Computed values

crystal, symmetry, theory, result
Sr2SiO4, P2_1/m, DFT (r2SCAN), average QTAIM atomic volume of Sr 16.6 Å³; average QTAIM atomic volume of Si 2.9 Å³; average QTAIM atomic volume of O 16.0 Å³
Ag3MnBr6Cl2, C2/m, r2SCAN+U+rVV10, average QTAIM atomic volume of Ag 17.2 Å³; average QTAIM atomic volume of Mn 11.9 Å³; average QTAIM atomic volume of Br 31.4 Å³; average QTAIM atomic volume of Cl 27.7 Å³
Sc6FeGe2, P-62m, DFT (r2SCAN), average QTAIM atomic volume of Sc 13.3 Å³; average QTAIM atomic volume of Fe 35.9 Å³; average QTAIM atomic volume of Ge 33.7 Å³
ScCuGe, P6_3mc, DFT (r2SCAN), average QTAIM atomic volume of Sc 11.0 Å³; average QTAIM atomic volume of Cu 15.8 Å³; average QTAIM atomic volume of Ge 22.0 Å³
Ca6CuAu3, P2_1/m, DFT (r2SCAN), average QTAIM atomic volume of Ca 17.6 Å³; average QTAIM atomic volume of Cu 37.7 Å³; average QTAIM atomic volume of Au 47.5 Å³
La5CuBi3, P6_3/mcm, r2SCAN+rVV10, average QTAIM atomic volume of La 26.1 Å³; average QTAIM atomic volume of Cu 24.4 Å³; average QTAIM atomic volume of Bi 41.7 Å³
Ca3MoN3, P6_3/m, DFT (r2SCAN), average QTAIM atomic volume of Ca 14.1 Å³; average QTAIM atomic volume of Mo 21.2 Å³; average QTAIM atomic volume of N 19.2 Å³
MnPdAuIn, F-43m, DFT (r2SCAN), average QTAIM atomic volume of Mn 11.9 Å³; average QTAIM atomic volume of Pd 18.9 Å³; average QTAIM atomic volume of Au 21.6 Å³; average QTAIM atomic volume of In 15.8 Å³
Pb6SeS5, C2/m, r2SCAN+rVV10, average QTAIM atomic volume of Pb 24.6 Å³; average QTAIM atomic volume of Se 31.3 Å³; average QTAIM atomic volume of S 28.3 Å³
Na2AcAlH8, P2/m, DFT (r2SCAN), average QTAIM atomic volume of Na 8.9 Å³; average QTAIM atomic volume of Ac 24.9 Å³; average QTAIM atomic volume of Al 4.5 Å³; average QTAIM atomic volume of H 11.5 Å³
In2Sn5, Immm, DFT (r2SCAN), average QTAIM atomic volume of In 26.5 Å³; average QTAIM atomic volume of Sn 28.1 Å³
V2Te9, C2/c, r2SCAN+rVV10, average QTAIM atomic volume of V 11.2 Å³; average QTAIM atomic volume of Te 36.0 Å³
TiPtAu, P4/nmm, DFT (r2SCAN), average QTAIM atomic volume of Ti 9.3 Å³; average QTAIM atomic volume of Pt 19.4 Å³; average QTAIM atomic volume of Au 19.9 Å³
La7Pt5In6Ge3, P-6, DFT (r2SCAN), average QTAIM atomic volume of La 22.9 Å³; average QTAIM atomic volume of Pt 26.7 Å³; average QTAIM atomic volume of In 25.5 Å³; average QTAIM atomic volume of Ge 23.4 Å³
K3TaSe4, Pnma, r2SCAN+rVV10, average QTAIM atomic volume of K 22.6 Å³; average QTAIM atomic volume of Ta 16.2 Å³; average QTAIM atomic volume of Se 42.8 Å³
Ag2CuF4, Cmmm, r2SCAN+U, average QTAIM atomic volume of Ag 20.3 Å³; average QTAIM atomic volume of Cu 8.7 Å³; average QTAIM atomic volume of F 13.2 Å³
HfCoGe2, P4/nmm, DFT (r2SCAN), average QTAIM atomic volume of Hf 13.7 Å³; average QTAIM atomic volume of Co 12.2 Å³; average QTAIM atomic volume of Ge 18.6 Å³
AgGeF6, P-1, DFT (r2SCAN), average QTAIM atomic volume of Ag 15.3 Å³; average QTAIM atomic volume of Ge 5.5 Å³; average QTAIM atomic volume of F 13.8 Å³
Y3Sc2S7, C2/m, DFT (r2SCAN), average QTAIM atomic volume of Y 14.5 Å³; average QTAIM atomic volume of Sc 10.5 Å³; average QTAIM atomic volume of S 27.3 Å³
CaYAgSe2S, Cmcm, DFT (r2SCAN), average QTAIM atomic volume of Ag 19.5 Å³; average QTAIM atomic volume of Ca 14.6 Å³; average QTAIM atomic volume of Y 14.8 Å³; average QTAIM atomic volume of Se 32.6 Å³; average QTAIM atomic volume of S 26.5 Å³
C26H36Cd2N2Se6, P-1, r2SCAN+rVV10, average QTAIM atomic volume of N 7.3 Å³; average QTAIM atomic volume of H 6.5 Å³; average QTAIM atomic volume of Cd 20.4 Å³; average QTAIM atomic volume of C 10.8 Å³; average QTAIM atomic volume of Se 35.2 Å³
Ce2Pt2Cd, P4/mbm, DFT (r2SCAN), average QTAIM atomic volume of Ce 20.3 Å³; average QTAIM atomic volume of Pt 26.1 Å³; average QTAIM atomic volume of Cd 25.1 Å³
BaCa2PbI8, P2/m, r2SCAN+rVV10, average QTAIM atomic volume of Ba 29.1 Å³; average QTAIM atomic volume of Ca 14.9 Å³; average QTAIM atomic volume of Pb 26.9 Å³; average QTAIM atomic volume of I 54.6 Å³
Ba8Pd2Cu, C2/m, r2SCAN+rVV10, average QTAIM atomic volume of Ba 50.7 Å³; average QTAIM atomic volume of Pd 41.1 Å³; average QTAIM atomic volume of Cu 42.9 Å³